compound  symmetry  method  result
CsYCoCl6  C2, No. 5  r2SCAN+U+rVV10  principal EFG component Vzz at the Cs site -6.56 ×10²¹ V/m²; ηQ(Cs) 0.01; absolute value of eQV_zz/h at the cesium nucleus 0.544 MHz; highest Cs NQR frequency 0.117 MHz; principal EFG component Vzz at the Y site 1.36 ×10²¹ V/m²; ηQ(Y) 0.35
Sr2GdRuO6  C2/m, No. 12  DFT-r2SCAN  principal EFG component Vzz at the Sr site -4.27 ×10²¹ V/m²; ηQ(Sr) 0.62; absolute value of eQV_zz/h at the strontium nucleus 31.5 MHz; highest Sr NQR frequency 5.08 MHz; principal EFG component Vzz at the Gd site -5.68 ×10²¹ V/m²; ηQ(Gd) 0.35